{"formula": "the reaction Hf(NH2)F3* → Hf(NH)F3* + H* on Hf/N-terminated HfN(100)", "xc": "harmonic transition-state theory on optB88-vdW//rev-vdW-DF2", "remark": "the same calculation in rev-vdW-DF2 missed its lab check on barriers; the barrier may be too low, as DFT didn't follow the whole path", "log10 of the forward rate constant in s⁻¹ (200 °C)": 4.2, "log10 of the forward rate constant in s⁻¹ (300 °C)": 5.8, "log10 of the forward rate constant in s⁻¹ (400 °C)": 7.0, "log10 of the backward rate constant in s⁻¹ (300 °C, per site at unit coverages)": 0.2}
{"formula": "cubic Y₂O₃", "case": "Si replacing Y next to Zr replacing Y, minimum-energy configuration at every charge state", "xc": "r2SCAN meta-GGA", "remark": "the pair may not be bound; not checked against measurements", "lowest principal value of the elastic dipole (positive if it expands the crystal) (charge +2, Fermi level at the valence band top) [eV]": -20.2, "middle principal value of the elastic dipole (positive if it expands the crystal) (charge +2, Fermi level at the valence band top) [eV]": -18.5, "highest principal value of the elastic dipole (positive if it expands the crystal) (charge +2, Fermi level at the valence band top) [eV]": -13.4}
{"formula": "Zn₂SiO₄ with an amorphous structure", "case": "reaction Si-O + CH3OH → Si-OCH3 + H-O of one molecule with one Si-O bond, single typical site, bond length 1.66 Å, target Si coordination: 4 O, leaving O coordination: 2 Si and 1 Zn, angles to the bond at O: 120°, 121°", "xc": "PBE0-D3(BJ) on r2SCAN+rVV10 geometries", "remark": "the same calculation in r2SCAN+rVV10 missed its lab check on reaction energies; a learned potential made the glass; other bonds change too; the search is unsure in glasses with a metal; includes a lasting rearrangement of the glass", "reaction energy (from the free gas and the empty glass, negative if favourable) [eV]": 2.31}
{"formula": "α-cristobalite SiO2(101) with 4.9 F per nm²", "case": "etch step (*O)2SiF2 + CF3(g) → (*O)SiF2• + *OCF3 (CF3• breaking the Si-O back bond, from the O side; once the site has reacted with 1 HF), 1.63 nm² cell", "xc": "HSE06-D3(BJ)//r2SCAN+rVV10 with a ωB97M-V cluster correction", "remark": "not checked against measurements", "adsorption energy before reaction (negative if bound) [eV]": -0.16}
{"formula": "RhSi", "sg": "Pnma, no. 62", "case": "titanium impurity atoms dissolved, rich limits from the elemental reference phases or the onset of spontaneous vacancy formation, neglecting secondary compound phases", "xc": "PBEsol on r2SCAN geometries", "remark": "the same calculation in r2SCAN missed its lab check; this route is in doubt", "equilibrium activation energy of diffusion by Rh vacancies, from its most stable site (Rh-rich) [eV]": 7.23, "equilibrium activation energy of diffusion by Rh vacancies, from its most stable site (Si-rich) [eV]": 3.85}
{"formula": "post-reaction complex for the gas-phase silyl transfer InF₃ + Si₂Cl₆ → In(SiCl₃)F₂ + SiCl₃F", "case": "spin-zero state", "xc": "r2SCAN-D4//ωB97X-D3(BJ)", "remark": "not checked against measurements", "enthalpy at 298 K relative to the separated reactants [kJ/mol]": -180.3}
{"formula": "gaseous Hf(NHMe)(OMe)3", "case": "name: trimethoxo(methylamido)hafnium", "xc": "binary-encounter-Bethe (BEB) theory on G0W0 levels//ωB97X-D3(BJ)", "remark": "not checked against measurements", "electron-impact ionization rate coefficient (Maxwellian electrons, kT = 2 eV) [m³/s]": 7.2e-16, "electron-impact ionization rate coefficient (Maxwellian electrons, kT = 3 eV) [m³/s]": 5.4e-15, "electron-impact ionization rate coefficient (Maxwellian electrons, kT = 5 eV) [m³/s]": 3.4e-14, "electron-impact ionization rate coefficient (Maxwellian electrons, kT = 10 eV) [m³/s]": 1.7e-13}
{"formula": "amorphous indium-gallium oxide (2:1 In:Ga)", "case": "O atom (bonded to 3 In and 1 Ga; 3.99 Å from the defect) at interstitial H (charge -1; as a hydroxyl; nearest metals In at 2.8 Å, In at 2.9 Å, Ga at 2.9 Å, In at 3.0 Å and In at 3.1 Å)", "xc": "r2SCAN meta-GGA", "remark": "such values missed their lab check; a learned potential made the glass; metals trap two of the electrons, and in HSE06 such forms are almost never as stable as charge +1; includes a lasting rearrangement of the glass", "quadrupole coupling C_Q of ¹⁷O [MHz]": 3.20, "field-gradient asymmetry η": 0.46}
{"formula": "hydroxyl-covered hexagonal La₂O₃(0001) bearing 10.0 OH groups per square nanometer", "case": "C atom (in C6H17N2OZr; bonded to 2 H, N and C; one of 2 alike) of the adsorbed product of the step O-Zr(NEtMe)3* + H2O → O-Zr(NEtMe)2(OH)* + HNEtMe (earlier: Zr(NEtMe)4 binds at O-H and loses NEtMe as HNEtMe), surface coverage 0.83 nm⁻²", "xc": "r2SCAN on r2SCAN+rVV10 geometries", "remark": "one of several forms of this termination; the surface is metastable, as it has a lower form; the product may have lower forms; a little less sure, as it converged slowly", "Bader charge of C (with the core hole, counting its charge) [e]": -0.71, "adsorbate's gain of Bader electrons with the core hole (which overstates the charge transfer)": 0.13}
{"formula": "gaseous Ge(hmds)2⁻", "case": "doublet, anion of: bis(bis(trimethylsilyl)amido)germanium", "xc": "ωB97X-D3(BJ)", "Ge-N distance (center to ligand) [Å]": 2.000, "N-Ge-N angle [degrees]": 100}
{"formula": "polar orthorhombic (Pca21) HfO₂ with Mg on 6.25% of the cation sites and Nb on 12.5% of the cation sites", "case": "no applied stress, one SQS realization with cell contents Hf₂₆Nb₄Mg₂O₆₄", "xc": "r2SCAN+rVV10", "mean Born effective charge of Nb [e]": 6.12, "mean Born effective charge of Hf [e]": 5.24, "mean Born effective charge of Mg [e]": 2.39, "mean Born effective charge of O [e]": -2.59}
{"formula": "alpha-Al₂O₃", "sg": "R3̄c, no. 167", "case": "Ga replacing Al next to Ge replacing Al, charge 0, spin 1/2, about C3 symmetry, nucleus: O with 3 Al at 1.83 to 1.96 Å and 1 Ge at 1.97 Å, 1.97 Å from the atom with the most spin, mean of 3 alike", "xc": "r2SCAN on HSE06 geometries", "remark": "this charge is never the stable one; in a test radical the isotropic part was over 25% off the all-electron value", "isotropic ¹⁷O hyperfine coupling a [MHz]": -138, "axial ¹⁷O hyperfine coupling b (A∥ = a + 2b) [MHz]": -20.1}
{"formula": "acid hydrolysis of the Si–Si bond in the silicon cluster model SiHF₂-SiH₃ by H₃O⁺ in aqueous solution", "case": "associative pathway, 3 additional explicit waters, etchant concentration 1 mol/L", "xc": "ωB97M-V/C-PCM//B3LYP-D4", "remark": "this method missed its lab check; probably too high, as the hydronium must stay beside the bond", "Gibbs energy barrier at 25 °C (largest rise from the reactants or any minimum reached first) [kJ/mol]": 182.1, "log10 of the Eyring rate per bond in s⁻¹ (25 °C, 1 mol/L of etchant)": -19.1}
{"formula": "clean Rh(111)", "case": "band of the in-plane vibration of H bonded to three Rh (one mode per cell) at the reacting site before the step C5H5* + H* → CpH (earlier: CpH dissociates at a bond to H), in-plane cell area of 1.0 nm²", "xc": "rev-vdW-DF2", "remark": "such values missed their lab check in r2SCAN+rVV10", "harmonic wavenumber [cm-1]": 731}
{"formula": "In-doped MgZnO₂ (Pmc2₁), 6.25% In_Mg, 1.3×10²¹ cm⁻³", "case": "ordered alloy, neutral dopants in a periodic supercell, undoped r2SCAN lattice parameters, without SOC", "xc": "r2SCAN meta-GGA", "remark": "not checked against measurements", "number of free electrons per dopant": 1}
{"formula": "near-interfacial O_i defect in an a-HfO₂/a-InGa₃Zn₂O₈ stack", "case": "3.1 Å from interface 1 in a-HfO₂, coordinated by 1 Hf and 2 O in the +2 charge state and by 4 Hf in the -2 charge state", "xc": "HSE06 hybrid DFT", "remark": "one site in one model; includes a wider rearrangement of the stack; the defect moves or rebonds away from this site; not converged with the cell's size; its depth differs with its charge; this method missed its lab check", "effective correlation energy U (charge 0) [eV]": 0.53, "effective correlation energy U (charge -1) [eV]": -0.37}